DFT results

Formula & Space group & Case & Method & Remark & Result \\
\hline
monoclinic HfO2 & P21/c & Lu on Hf's site next to Lu on Hf's site, charge -1, spin 1/2, about C1 symmetry, nucleus: O with 2 Hf at 2.00 to 2.09 Å and 1 Lu at 2.16 Å, 2.81 Å from the atom with the most spin & r2SCAN on HSE06 geometries & this charge is never the stable one; in a test radical the isotropic part was over 25% off the all-electron value & isotropic ¹⁷O HFCC -7.90 MHz; ¹⁷O dipolar hyperfine coupling T (A∥ = a$_{iso}$ + 2T) -6.72 MHz \\
hafnium(IV) silicate (HfSiO$_4$) & #141 & F–N complex (F$_{\mathrm{O}}$–N$_{\mathrm{O}}$), charge -1, spin 1/2, about Cs symmetry, nucleus: O with 1 Si at 1.66 Å and 2 Hf at 2.14 Å, 2.7 Å from the atom with the most spin & DD-PBE0 on HSE06 geometries & this charge is never the stable one & isotropic ¹⁷O HFCC -82.2 MHz; ¹⁷O dipolar hyperfine coupling T (A∥ = a$_{iso}$ + 2T) -11.1 MHz; eQV_zz/h at the ¹⁷O nucleus -2.61 MHz; net unpaired spin inside the atomic Voronoi polyhedron 0.085 electrons \\
monoclinic zirconium(IV) oxide & - & Si–O complex (Si$_{\mathrm{Zr}}$–O$_{\mathrm{i}}$), charge -1, spin 1/2, about C1 symmetry, nucleus: O with 4 Zr at 2.15 to 2.26 Å and 1 O at 2.37 Å, 3.95 Å from the atom with the most spin & DD-PBE0 on HSE06 geometries & this charge is never the stable one & isotropic ¹⁷O HFCC -4.95 MHz; ¹⁷O dipolar hyperfine coupling T (A∥ = a$_{iso}$ + 2T) -2.75 MHz; eQV_zz/h at the ¹⁷O nucleus 1.27 MHz; net unpaired spin inside the atomic Voronoi polyhedron 0.015 electrons \\
wurtzite zinc monoxide & #186 & substitutional Mn impurity at the Zn site (Mn$_{\mathrm{Zn}}$), charge 0, spin 5/2, about C3v symmetry, nucleus: O with 4 Zn at 1.97 to 1.99 Å, 3.21 Å from the atom with the most spin & PBEsol on HSE06 geometries & - & isotropic ¹⁷O HFCC -0.96 MHz; ¹⁷O dipolar hyperfine coupling T (A∥ = a$_{iso}$ + 2T) -0.39 MHz; eQV_zz/h at the ¹⁷O nucleus 0.17 MHz; net unpaired spin inside the atomic Voronoi polyhedron 0.007 electrons \\
α-aluminum(III) oxide & - & C–Si complex (C$_{\mathrm{O}}$–Si$_{\mathrm{Al}}$), charge 0, spin 1/2, about C1 symmetry, nucleus: O with 4 Al at 1.86 to 1.97 Å, 2.73 Å from the atom with the most spin & r2SCAN on HSE06 geometries & in a test radical the isotropic part was over 25% off the all-electron value & isotropic ¹⁷O HFCC -30.3 MHz; ¹⁷O dipolar hyperfine coupling T (A∥ = a$_{iso}$ + 2T) -6.25 MHz \\
β-gallium sesquioxide & - & Sn–O complex (Sn$_{\mathrm{Ga}}$–O$_{\mathrm{i}}$), charge 0, spin 1/2, on the Ga site with 6 O at a mean 2.00 Å, about C1 symmetry, nucleus: O with 2 Ga at 1.86 to 1.91 Å, 1 Sn at 2.05 Å and 1 O at 2.11 Å, 2.11 Å from the atom with the most spin & DD-PBE0 on HSE06 geometries & this charge is never the stable one & isotropic ¹⁷O HFCC -44.5 MHz; ¹⁷O dipolar hyperfine coupling T (A∥ = a$_{iso}$ + 2T) -38.2 MHz; eQV_zz/h at the ¹⁷O nucleus 2.26 MHz; net unpaired spin inside the atomic Voronoi polyhedron 0.205 electrons \\
rutile GeO2 & P42/mnm & Ni on Ge's site, charge -1, spin 1/2, about D2h symmetry, nucleus: O with 2 Ge at 1.85 to 1.88 Å and 1 Ni at 1.88 Å, 1.88 Å from the atom with the most spin, mean of 4 alike & DD-PBE0 on HSE06 geometries & - & isotropic ¹⁷O HFCC -12.4 MHz; ¹⁷O dipolar hyperfine coupling T (A∥ = a$_{iso}$ + 2T) 0.91 MHz; eQV_zz/h at the ¹⁷O nucleus 8.98 MHz; net unpaired spin inside the atomic Voronoi polyhedron -0.014 electrons \\
hafnium zirconate (HfZrO$_4$) & #7 & Sc–Y complex (Sc$_{\mathrm{Hf}}$–Y$_{\mathrm{Zr}}$), polar orthorhombic phase, Hf and Zr in alternate (001) planes, charge -1, spin 1/2, about C1 symmetry, nucleus: O with 2 Hf at 2.04 to 2.24 Å and 1 Zr at 2.18 Å, 2.45 Å from the atom with the most spin & PBEsol on HSE06 geometries & this charge is never the stable one & isotropic ¹⁷O HFCC -17.6 MHz; ¹⁷O dipolar hyperfine coupling T (A∥ = a$_{iso}$ + 2T) -31.5 MHz; eQV_zz/h at the ¹⁷O nucleus -2.87 MHz; net unpaired spin inside the atomic Voronoi polyhedron 0.202 electrons \\
zircon-type ZrSiO$_4$ & - & substitutional Al impurity at the Si site (Al$_{\mathrm{Si}}$), charge +1, spin 1, about C2 symmetry, nucleus: O with 1 Si at 1.63 Å and 2 Zr at 2.13 to 2.32 Å, 2.79 Å from the atom with the most spin, mean of 2 alike & DD-PBE0 on HSE06 geometries & a lower, rearranged state exists & isotropic ¹⁷O HFCC -2.93 MHz; ¹⁷O dipolar hyperfine coupling T (A∥ = a$_{iso}$ + 2T) -3.24 MHz; eQV_zz/h at the ¹⁷O nucleus 3.00 MHz; net unpaired spin inside the atomic Voronoi polyhedron 0.035 electrons \\
α-quartz silicon(IV) oxide & - & Hf–S complex (Hf$_{\mathrm{Si}}$–S$_{\mathrm{O}}$), charge -1, spin 1/2, about C1 symmetry, nucleus: O with 2 Si at 1.59 to 1.64 Å, 3.82 Å from the atom with the most spin & HSE & this charge is never the stable one & isotropic ¹⁷O HFCC -18.7 MHz; ¹⁷O dipolar hyperfine coupling T (A∥ = a$_{iso}$ + 2T) -4.27 MHz; eQV_zz/h at the ¹⁷O nucleus -5.03 MHz; asymmetry parameter η 0.32; net unpaired spin inside the atomic Voronoi polyhedron 0.037 electrons; integrated s spin density inside the atomic PAW sphere 0.002 electrons \\
B1 magnesium monoxide & - & substitutional Au impurity at the Mg site (Au$_{\mathrm{Mg}}$), charge +2, spin 1/2, about D4h symmetry, nucleus: O with 5 Mg at 2.08 to 2.13 Å and 1 Au at 2.21 Å, 2.21 Å from the atom with the most spin, mean of 2 alike & PBEsol on HSE06 geometries & - & isotropic ¹⁷O HFCC -64.4 MHz; ¹⁷O dipolar hyperfine coupling T (A∥ = a$_{iso}$ + 2T) -36.5 MHz; eQV_zz/h at the ¹⁷O nucleus -4.88 MHz; net unpaired spin inside the atomic Voronoi polyhedron 0.226 electrons \\
rutile (titanium(IV) oxide) & - & substitutional Pd impurity at the Ti site (Pd$_{\mathrm{Ti}}$), charge -2, spin 1, about D2h symmetry, nucleus: O with 2 Ti at 1.86 Å and 1 Pd at 2.16 Å, 2.16 Å from the atom with the most spin, mean of 4 alike & PBEsol on HSE06 geometries & - & isotropic ¹⁷O HFCC -23.8 MHz; ¹⁷O dipolar hyperfine coupling T (A∥ = a$_{iso}$ + 2T) -7.14 MHz; eQV_zz/h at the ¹⁷O nucleus -3.21 MHz; net unpaired spin inside the atomic Voronoi polyhedron 0.092 electrons \\
sinoite (disilicon dinitride oxide) & - & Al–Al complex (Al$_{\mathrm{Si}}$–Al$_{\mathrm{Si}}$), charge -1, spin 1/2, about C1 symmetry, nucleus: O with 2 Si at 1.62 to 1.63 Å, 2.71 Å from the atom with the most spin & HSE & - & isotropic ¹⁷O HFCC -4.29 MHz; ¹⁷O dipolar hyperfine coupling T (A∥ = a$_{iso}$ + 2T) -4.66 MHz; eQV_zz/h at the ¹⁷O nucleus -5.26 MHz; asymmetry parameter η 0.18; net unpaired spin inside the atomic Voronoi polyhedron 0.024 electrons; integrated s spin density inside the atomic PAW sphere 0.001 electrons \\